| formula | symmetry | functional | volume [Å³ per atom] |
|---|---|---|---|
| ZrHf<sub>2</sub>N<sub>4</sub> | Cmcm | GGA-PBEsol | 11.7 |
| BiSn<sub>4</sub>In<sub>4</sub>Sb<sub>3</sub> | P3m1 | r²SCAN | 29.8 |
| LiAgHgBr4 | I-4 | r2SCAN+SOC | 30.6 |
| MgHf2S4 | C2/m | GGA-PBEsol | 19.1 |
| SrTiSb2 | R-3m | GGA-PBEsol | 27.2 |
| Nb<sub>2</sub>SC MAX phase | - | PET-OMat-S (machine-learned potential) | 14.0 |
| Cu<sub>2</sub>PtY<sub>3</sub>Mg<sub>3</sub> | P-62m | PET-OMat-S (machine-learned potential) | 21.5 |
| Sr<sub>12</sub>SiGe<sub>3</sub>O<sub>4</sub> | Pm | MACE-MPA-0 (machine-learned potential) | 25.8 |